DFT results

RPA+ on HSE06's orbitals run on MgO, C migration by the interstitial mechanism, rock-salt, charge 0, unpaired electrons: 2 (remark: this method missed its lab check) finished: energy barrier for migration in three dimensions = 2.96 eV
RPA+ on r2SCAN's orbitals run on AlAs, N migration by the interstitial mechanism, zinc-blende, charge -1 finished: energy barrier for migration in three dimensions = 1.58 eV
HSE06 on a learned potential's paths run on Zn3WN4 [Pmn21], interstitial Zn (Zn_i) diffusion, ion charge: 2, path: the easiest finished: barrier height for migration = 0.33 eV
hybrid DFT (HSE06) run on tin dioxide [P42/mnm], interstitial Sb (Sb_i) diffusion, rutile, q = +3 finished: migration barrier Em in the [1 -1 0] direction = 1.39 eV
hybrid DFT (HSE06) run on hafnium oxide, interstitial H (H_i) diffusion, polar orthorhombic, q = -1 (remark: this method missed its lab check) finished: activation energy for migration along [1 0 0] = 0.82 eV
DFT (r2SCAN) run on silicon carbide, interstitial Cl (Cl_i) diffusion, 3C, q = +1 (remark: this method missed its lab check) finished: energy barrier for migration in three dimensions = 1.62 eV
RPA+ on HSE06's orbitals run on lithium tantalate, interstitial Cu (Cu_i) diffusion, rhombohedral, q = +1 (remark: this method missed its lab check) finished: diffusion barrier in the (0 0 1) plane = 0.87 eV
r2SCAN on a learned potential's paths run on Sr2NiZn3 [Pmm2], Zn migration by the vacancy mechanism, path: the easiest finished: barrier height for migration = 0.70 eV
hybrid DFT (HSE06) run on titanium dioxide [I41/amd], interstitial N (N_i) diffusion, anatase, q = -1 finished: migration energy in the (0 0 1) plane = 2.24 eV
hybrid DFT (HSE06) run on germanium, interstitial Al (Al_i) diffusion, q = +1 finished: energy barrier for migration in three dimensions = 1.21 eV
hybrid DFT (HSE06) run on germanium dioxide [P42/mnm], interstitial W (W_i) diffusion, rutile, q = +6 (remark: r2SCAN's barrier changed by -0.87 eV from the smaller supercell to the larger, so it may not be converged in the cell's size; In r2SCAN a form with the displaced host atom further from the guest, or the host further rearranged, lies up to 0.9 eV below the lowest compact form) finished: migration barrier Em in the [0 0 1] direction = 1.82 eV
HSE06 on a learned potential's paths run on KC6O3NH2Cl2 [P-1], interstitial K (K_i) diffusion, ion charge: 1, path: the easiest finished: barrier height for migration = 0.46 eV
CCSD(T) embedded in RPA+ run on boron nitride, interstitial Ag (Ag_i) diffusion, zinc-blende, q = +1 (remark: this method missed its lab check) finished: energy barrier for migration in three dimensions = 1.48 eV
hybrid DFT (HSE06) run on lanthanum aluminate, interstitial Ni (Ni_i) diffusion, rhombohedral, q = +1, unpaired electrons: 1 (remark: this method missed its lab check) finished: energy barrier for migration in three dimensions = 1.99 eV
hybrid DFT (HSE06) run on zirconium silicate [I41/amd], interstitial Fe (Fe_i) diffusion, zircon-type, q = 0, unpaired electrons: 2 finished: migration barrier Em in the [0 0 1] direction = 0.32 eV
DFT (r2SCAN) run on gallium phosphide, interstitial Mn (Mn_i) diffusion, q = 0, unpaired electrons: 3 finished: energy barrier for migration in three dimensions = 0.60 eV
hybrid DFT (HSE06) run on zinc telluride, interstitial vanadium diffusion, q = 0, unpaired electrons: 3 (remark: The search reached its limit of time before it had tried every likely hop, so a lower path is likelier than usual; In r2SCAN, at the highest saddle, a mostly filled level lies 0.31 eV above the host's conduction edge, so with that method's gap the defect may not hold this charge there; If the spin changes on the way, to 5 unpaired electrons, the barrier in r2SCAN could be as low as 0.73 eV; If the spin changes on the way, to 5 unpaired electrons, the barrier in HSE06 could be as low as 0.82 eV) finished: 3D migration energy barrier Em = 0.97 eV
RPA+ on r2SCAN's orbitals run on alumina, Va_Al-mediated La_Al diffusion, corundum, q = -3 (remark: The lowest form has the vacancy as far from the guest as the definition allows, so they may repel, and be kept together only by the definition; this method missed its lab check) finished: energy barrier for migration in three dimensions = 2.84 eV
RPA+ on HSE06's orbitals run on yttrium oxide, interstitial C (C_i) diffusion, bixbyite, q = +4 (remark: this method missed its lab check) finished: energy barrier for migration in three dimensions = 2.09 eV
hybrid DFT (HSE06) run on calcium fluoride [Fm-3m], interstitial Zn (Zn_i) diffusion, fluorite-type, q = 0 finished: 3D migration energy barrier Em = 1.13 eV
HSE06 on a learned potential's paths run on barium metaniobate [C2221], Ba diffusion via vacancies, ion charge: 2, path: the easiest finished: barrier height for migration = 1.88 eV
RPA+ on HSE06's orbitals run on lanthanum oxide, interstitial Al (Al_i) diffusion, hexagonal, q = +1 (remark: The lowest form's or the saddle's largest moves, in the smaller cell and then in HSE06, add up to over 0.8 Å, so HSE06's value is less sure; this method missed its lab check) finished: diffusion barrier in the (0 0 1) plane = 1.07 eV
DFT (r2SCAN) run on indium phosphide, interstitial O (O_i) diffusion, q = 0 finished: 3D migration energy barrier Em = 2.27 eV
CCSD(T) embedded in RPA+ run on calcium sulfide, S diffusion via vacancies, rock-salt, q = +2 (remark: not checked against measurements) finished: activation energy for one nearest-neighbor hop (4.03 Å) = 2.02 eV